Computed values

At the DFT-r2SCAN level, the (001) surface of CuNb2O6 (Pbcn) (ending in O over O and O) shows a surface energy per unit area of 1.1 J/m^2.

At the r²SCAN+rVV10 level, a (1 0 0) slab of MgCd4Te5 (I-4m2, tetragonal) (MgCd4Te5-terminated, with MgCd4Te5 beneath) shows a surface energy per unit area of 0.4 J/m^2.

According to DFT-r2SCAN, a (0 0 1) slab of Cu3Si (tricopper silicide) (Pmmn, orthorhombic) (terminated by 2 Cu, with Si beneath) has a surface energy per unit area of 1.2 J/m^2.

According to DFT-r2SCAN, a (10-14) slab of La2PtAl6Si4 (R-3m, rhombohedral) (Si-terminated, with LaAl2 beneath) has a surface energy per unit area of 1.1 J/m^2.

At the DFT-r2SCAN level, a (0 0 1) slab of Pr2TiO5 (Pnma, orthorhombic) (O-terminated, with Pr beneath) shows a surface energy per unit area of 1.4 J/m^2.

According to DFT-r2SCAN, a (1 0 0) slab of LaAl (Cmcm, orthorhombic) (La-terminated, with 2 Al beneath) has a surface energy per unit area of 1.1 J/m^2.

At the r²SCAN+U+rVV10 level, a (1 0 1) slab of Cs3CoCl5 (I4/mcm, tetragonal) (terminated by half a layer of Cl, with Cl and Cs beneath) shows a surface energy per unit area of 0.3 J/m^2.

At the r²SCAN+rVV10 level, a (1 0 0) slab of As2Se2S (C2/m, monoclinic) (Se-terminated, with As beneath) shows a surface energy per unit area of 0.2 J/m^2.